r2SCAN gives NiPd7Pt4 (P-3m1) a states at Fermi level with spin-orbit coupling of 1.41 per eV per atom.